First-principles data

At the DD-r2SCANH level, a neutral Al self-interstitial in Al1 Li1 O6 Si2 (C222, No. 21) (simulation box of 40 atoms) shows a theoretical gap between filled and empty levels of 3.775 eV, a net spin moment of the cell of 1 μB and a largest spin moment on one atom of 0.061 μB.
According to rMS-RPBEl, Cs2SrCdAs2 (P-4m2) has a volume of 38 Å³ per atom.
At the r2SCAN level, Cd on the Mn site (site 1 of 2) in Cr1 Mn4 Se8 (R-3m, No. 166) (1/8 substitution) shows a lattice constant a of 7.378 Å, a lattice constant c of 18.15 Å, a mean distance from the doped site to its 6 nearest neighbours of 2.722 Å and a change in volume per atom of 2.182 %.
According to HISS, the (100) facet of Ca1 Ga1 Zn3 (I4mm, No. 107) (film thickness 4.2 Å) has a density of states within about 0.2 eV of the Fermi level of 0.461 states/eV per atom.
According to HSE06, Cu on the Zn site (4-fold site) in Pt4 Sr3 Zn4 (C2/m, No. 12) (1/12 substitution) has a density of states within about 0.4 eV of the Fermi level of 0.276 states/eV per atom.
At the PBEsol level, Si on the Mo site in Mo1 N1 (P3m1, No. 156) (1/18 substitution) shows a density of states within about 0.4 eV of the Fermi level of 0.510 states/eV per atom.
At the HISS level, SrRuTeO6 (P312) shows a largest spin moment on one atom of 1.393 μB.
According to LDA, NiPo (P63/mmc) has a bulk modulus of 106 GPa.
At the HSE06 level, the (11-20) facet of Au2 Sb1 (P63/mmc, No. 194) (film thickness 10.4 Å) shows a theoretical band gap of 0.0 eV.
At the PBEsol level, a neutral O vacancy (site 3 of 3) in Ba2 La1 Nb1 O6 (P21/c, No. 14) (simulation box of 40 atoms) (remark: doubtful: the moment doesn't fit the electron count, so bands are partly filled on this k-mesh) shows a net spin moment of the cell of 0.997 μB and a largest spin moment on one atom of 0.084 μB.
At the r2SCAN+rVV10 level, Ni substituting for Si (9-fold site) in Ta5Si3 (Fmmm) (1 in 12) (remark: doubtful) shows a substitution energy of 0.6 eV.
According to r2SCAN, Li on the Cu site (site 1 of 2) in ordered Cu3In0.5Ga0.5 (P-6m2, No. 187) (1/36 substitution) has a substitution energy of -0.3 eV.
At the SOGGA level, In2 La3 Ni4 (C2/m, No. 12) (remark: doubtful: it includes the strain energy of another functional's geometry) shows an energy of formation of -0.4 eV per atom.
At the HISS level, the (100) facet of Ag2 Si2 Yb1 (I4/mmm, No. 139) (film thickness 8.3 Å) (remark: doubtful: it includes the strain energy of another functional's geometry) shows a surface energy of 1.2 J/m².
According to PBEsol, the (100) facet of Al1 Au6 Pd2 (C2/m, No. 12) (film thickness 14.1 Å) has a surface energy of 1.2 J/m².
According to SevenNet-0 (machine-learned potential), Ba2Zn2PSbO (P1) (remark: doubtful: it relaxed to a cell whose proportions differ from the given one's by over 8%) has a volume of 25 Å³ per atom.
At the HSE06 level, Sb substituting for Se (site 4 of 7) in Pb6Sn2Se7Te (Pm) (1 in 14) (remark: doubtful: it includes the strain energy of another functional's geometry) shows a substitution energy of 1.8 eV.
At the r2SCAN level, the (311) facet of Rh3 Ru1 (Pm-3m, No. 221) (film thickness 9.1 Å) shows a surface energy of 2.8 J/m².
According to LDA, a neutral Cl vacancy in Cl1 Cs2 I5 Nb1 (I4mm, No. 107) (simulation box of 36 atoms) has a density of states within about 0.4 eV of the Fermi level of 0.830 states/eV per atom.
At the PET-OMat-S (machine-learned potential) level, a neutral Zr vacancy in Al1 Mg1 Zr2 (P4/mmm, No. 123) (36-site supercell, all Δμ = 0 relative to the elemental phases) shows a defect formation energy of 2.1 eV.
At the HSE06 level, a neutral N interstitial in AlB3N4 (P-43m) (32-atom cell) shows a largest shift of a host atom of 0.682 Å.
At the LDA level, P on the S site (site 3 of 3) in In2 S3 Sb2 Te3 (R3m, No. 160) (1/12 substitution) (remark: doubtful: it includes the strain energy of another functional's geometry) shows a substitution energy of 1.7 eV.
At the BEEF-vdW level, L12 Pt3Pb shows a density of states within about 0.4 eV of the Fermi level of 0.375 states/eV per atom, a shear modulus (Hill average) of 42.76 GPa, a Young's modulus (Hill average) of 117.1 GPa, an elastic constant C11 of 189.5 GPa, an elastic constant C12 of 129.7 GPa and an elastic constant C44 of 54.31 GPa.
At the r2SCAN+SOC level, Hf on the Sc site in In1 Pd4 Sc2 Zn1 (R-3m, No. 166) (1/8 substitution) (remark: doubtful: it includes the strain energy of another functional's geometry) shows a substitution energy of 0.5 eV.